Calculated properties

Al2 Cu4 Ga1 In1 S8 (Amm2), +2% uniaxial deformation along [100] by GLLB-SC → hole effective mass (harmonic mean over directions) 0.585 m_0
Be2Cl3I (Cm) by GLLB-SC (remark: doubtful) → hole effective mass (harmonic mean over directions) 6.198 m_0
Mg2 O4 Pt1 (Cmmm) by DFT-PBEsol → hole effective mass (harmonic mean over directions) 1.602 m_0
Br3 K2 Tl1 (Immm) by vdW-DF2 (remark: doubtful) → hole effective mass (harmonic mean over directions) 1.101 m_0
Cr1 Li2 O4 Pb1 (I-42m) by OFR2 → hole effective mass (harmonic mean over directions) 0.399 m_0, largest local magnetic moment (spin contribution) 1.752 μ_B
C4H4N8 (P21/c), under an applied pressure of 0.5 GPa by rVV10 (remark: doubtful) → hole effective mass (harmonic mean over directions) 3.572 m_0
Na1 O6 Pb2 Sc1 (R3) by WC (remark: doubtful) → hole effective mass (harmonic mean over directions) 3.278 m_0
B6 Ba2 Ca1 O12 (R-3) by mBEEF → hole effective mass (harmonic mean over directions) 2.889 m_0, median photon energy of the optical transitions 12.33 eV
OsS2Br12 (C2/m) by DFT-r2SCAN → hole effective mass (harmonic mean over directions) 2.545 m_0, largest local magnetic moment (spin contribution) 1.302 μ_B
Cs3 K2 P2 Rb1 (P3m1) by DFT-r2SCAN → hole effective mass (harmonic mean over directions) 1.738 m_0
Na2 O4 P1 Tl1 (I-42m) by DFT-r2SCAN (remark: doubtful) → hole effective mass (harmonic mean over directions) 0.877 m_0
Al2 S4 Sr1 (I422) by DFT-r2SCAN → hole effective mass (harmonic mean over directions) 1.380 m_0, G_VRH 25.52 GPa, polycrystalline Young's modulus (Hill) 63.17 GPa, elastic stiffness coefficient c11 60.14 GPa, elastic stiffness coefficient c12 23.83 GPa
C3H9ClSi (P21/m), under an applied pressure of 0.5 GPa by BLYP+D3 (remark: doubtful) → hole effective mass (harmonic mean over directions) 2.034 m_0
Cl1 H2 La1 (R-3m) by r2SCAN+rVV10 → hole effective mass (harmonic mean over directions) 0.505 m_0
As3 Fe2 Pt2 Sb1 Zr4 (C2) by DFT-r2SCAN → hole effective mass (harmonic mean over directions) 1.127 m_0
Bi2 O6 Pb1 (P-31m) by DFT-PBEsol → hole effective mass (harmonic mean over directions) 0.583 m_0
Cs1 I5 Zn2 (C2) by GAM (remark: doubtful) → hole effective mass (harmonic mean over directions) 2.395 m_0
Ge1 Hg1 Li2 S2 Se2 (Fmm2), +2% biaxial strain parallel to (001) by WC (remark: doubtful) → hole effective mass (harmonic mean over directions) 0.523 m_0
B2 Ca1 Se4 (Cccm) by DFT-PBEsol (remark: doubtful) → hole effective mass (harmonic mean over directions) 0.498 m_0
Cd1 I3 Na1 (R-3), -2% biaxial strain parallel to (0001) by DFT-r2SCAN → hole effective mass (harmonic mean over directions) 0.919 m_0
C2H6Cl5SeTa (Cmc21), under an applied pressure of 1 GPa by r2SCAN+D3(BJ) → hole effective mass (harmonic mean over directions) 3.586 m_0
Li2MgSiS4 (I-4) by DFT-PBEsol (remark: doubtful) → hole effective mass (harmonic mean over directions) 1.326 m_0
BaSrCa2S8 (P422) by DFT-PBEsol → hole effective mass (harmonic mean over directions) 0.466 m_0
C20H14N2 (P-1), under an applied pressure of 1 GPa by rVV10 → hole effective mass (harmonic mean over directions) 2.667 m_0
C21H12OTe2 (P2/c) by r2SCAN+D3(BJ) → hole effective mass (harmonic mean over directions) 1.079 m_0
NaCaAs (F-43m) by DFT-r2SCAN (remark: doubtful) → hole effective mass (harmonic mean over directions) 2.755 m_0
C1 F1 Hg1 O3 Rb1 (P-6m2), in the unit cell of RbCdCO3F by r2SCAN+D3(BJ) (remark: doubtful) → hole effective mass (harmonic mean over directions) 1.755 m_0
C3H9Br2IS (C2/c) by DFT-PBEsol (remark: doubtful) → hole effective mass (harmonic mean over directions) 3.796 m_0
B2PAs (R3m), +2.4% biaxial strain in the (10-10) plane by WC → hole effective mass (harmonic mean over directions) 0.256 m_0
paraelectric BaAl2O4, -1.2% biaxial strain parallel to (0001) by mBJ (remark: doubtful) → hole effective mass (harmonic mean over directions) 2.658 m_0
Ge2 N8 Si1 Sn3 (R3m), +1% axial strain along [1-100] at fixed cross-section by DFT-PBEsol → hole effective mass (harmonic mean over directions) 0.648 m_0, total energy per atom referenced to zero strain 1.169 meV/atom, longitudinal stress in uniaxial tension (+) or compression (−) 4.052 GPa
Ga2 S1 Se1 Te1 (Cc), sheared by +1.5% between the [010] and [001] axes by DFT-r2SCAN (remark: doubtful) → hole effective mass (harmonic mean over directions) 0.570 m_0